First-principles data

[r²SCAN] NiPtCo [P3m1] (remark: doubtful: it includes the strain energy of another functional's geometry): E_form = -0.01 eV/atom